Calculated properties

At the r²SCAN level, BaCaAlTaO6 (F-43m) shows a net magnetic moment of 0.00 μB/atom.
At the r²SCANh level, MgCN2 (R-3m) shows a net magnetic moment of 0.00 μB/atom.
According to r²SCAN+rVV10, ScAl3(BO3)4 (R32) has a net magnetic moment of 0.00 μB/atom.
According to rev-vdW-DF2, LiZr2N2Cl2 (R-3m) has a net magnetic moment of 0.00 μB/atom.